Calculations on NbMoAl6 in No. 123 with HSE06 hybrid DFT yield a density of states within about 0.2 eV of the Fermi level of 0.317 states/eV per atom. Calculations on Mg3RhCu2 in P-3m1 with HSE06 hybrid DFT (remark: doubtful: it includes the strain energy of another functional's geometry) yield a formation energy of -0.29 eV per atom. With ωB97X, we obtain for CaOBr in No. 12 a calculated smallest direct gap of 10.16 eV. Calculations on Ga3AlPBi3 in No. 25 with PET-OMAD-S (machine-learned potential) yield a volume of 28.4 Å³ per atom. With r2SCAN meta-GGA, we obtain for PbGe4C in No. 156 (lattice parameters set to SnGe4C values) a density of states within about 0.2 eV of the Fermi level of 0.200 states/eV per atom. Calculations on BaPdZn2Si in No. 107 (+3% [110]/[001] shear strain) with SevenNet-l3i5 (machine-learned potential) yield a lowest optical phonon at the zone centre (negative if imaginary) of 62.93 cm⁻¹. With r2SCAN meta-GGA, we obtain for Sc2Se3 in R-3 (remark: without LO-TO splitting) a highest zone-center phonon frequency of 312 cm⁻¹. Calculations on MgBeHg2Te4 in No. 121 with DFT (PBEsol) yield a formation energy of -0.35 eV per atom. Calculations on Pt2ZnGa2 in No. 164 with HSE06 hybrid DFT yield a density of states within about 0.2 eV of the Fermi level of 0.232 states/eV per atom, a shear modulus (Hill average) of 50.23 GPa, a Young's modulus (Hill average) of 135.5 GPa, an elastic constant C11 of 202.5 GPa, an elastic constant C12 of 96.86 GPa and an elastic constant C13 of 125.6 GPa. With DFT (PBEsol), we obtain for Sr3Sc2O5S in P4/mmm (+2.25% biaxial strain in the (001) plane, other dimensions held) a lowest optical phonon at the zone centre (negative if imaginary) of -52.55 cm⁻¹, a mean electronic relative permittivity of 4.650, a long-wavelength refractive index (mean over directions) of 2.156 and a birefringence (extraordinary less ordinary index) of -0.009. Calculations on Cu3In in No. 221 with DFT (PBEsol) yield a bulk modulus of 132 GPa. With r2SCAN meta-GGA, we obtain for CuGaW2O6 in No. 146 (+1.6% (0001) biaxial strain) a density of states within about 0.2 eV of the Fermi level of 0.552 states/eV per atom, an energy relative to the unstrained cell of 5.022 meV/atom and a mean in-plane stress, positive in tension of 4.606 GPa. With HSE06 hybrid DFT, we obtain for ZnBe4SSe4 in No. 119 a calculated smallest direct gap of 3.383 eV. Calculations on MoNi5 in No. 65 with MACE-MPA-0 (machine-learned potential) yield a shear modulus (Hill average) of 94.25 GPa, a Young's modulus (Hill average) of 245.0 GPa, a Poisson's ratio (Hill average) of 0.300, a longitudinal speed of sound in a polycrystal of 5.960 km/s, a transverse speed of sound in a polycrystal of 3.187 km/s and an elastic Debye temperature of 468.0 K. Calculations on ScZrN2 in No. 123 (uniaxial [110] strain of -0.5%) with HISS (remark: without LO-TO splitting) yield a highest zone-center phonon frequency of 551 cm⁻¹. Calculations on ordered Mg0.5Zn0.5O in No. 160 (+2% (0001) biaxial strain) with DFT (PBEsol) (remark: without LO-TO splitting) yield a highest zone-center phonon frequency of 529 cm⁻¹. Calculations on Ta4ON in I-4m2 with HSE06 hybrid DFT yield a density of states within about 0.2 eV of the Fermi level of 0.336 states/eV per atom. Calculations on LiPbNO in No. 160 with SevenNet-l3i5 (machine-learned potential) yield a bulk modulus of 62 GPa. With PET-OMat-S+D3(BJ) (machine-learned potential), we obtain for GaAl2BP4 in No. 6 a volume of 17.7 Å³ per atom. With r2SCAN meta-GGA, we obtain for Sr4SnTe5 in No. 139 (uniaxial [001] strain of -0.75%) (remark: without LO-TO splitting) a highest zone-center phonon frequency of 146 cm⁻¹. With r2SCAN meta-GGA, we obtain for ScTi3Sb2P2 in No. 156 a volume of 18.9 Å³ per atom. Calculations on ordered MgS0.6Se0.2Te0.2 in No. 44 (+2.25% [100]/[010] shear strain) with r2SCAN meta-GGA (remark: without LO-TO splitting) yield a highest zone-center phonon frequency of 381 cm⁻¹. Calculations on ordered In0.5Al0.25Ga0.25S in No. 1 (lattice parameters set to In2AlGaSe4 values) with DFT (PBEsol) yield a lowest optical phonon at the zone centre (negative if imaginary) of 25.78 cm⁻¹. Calculations on ordered BeSe0.25S0.75 in No. 107 with HSE06+D3 yield a calculated band gap of 4.13 eV.